Calculated properties

La2Te (R-3m) by DFT-r2SCAN -> ratio of the second-greatest to the greatest of the three principal plasma energies 1, share of sunlight that a flat surface absorbs 54 %, transmittance of daylight through a film 10 nm thick 54 %, plasmonic quality −ε1/ε2 at 633 nm 0.29, reflectance at 633 nm 45 %, contrast of the reflectance between polarisations at 633 nm 2 points